Calculated properties

monoclinic PbCe2Si2S8 (Cc, monoclinic) by r²SCAN → average volume per atom 24.5 Å3/atom
triclinic C24H24MnN6O8S2 (P-1, triclinic) by r2SCAN+rVV10 → average volume per atom 9.1 Å3/atom
monoclinic Ba2In2SnBi4 (C2/m, monoclinic) by r2SCAN+rVV10 → average volume per atom 34.2 Å3/atom
monoclinic Ag2PuBr8 (C2/m, monoclinic) by r2SCAN+rVV10 → average volume per atom 33.2 Å3/atom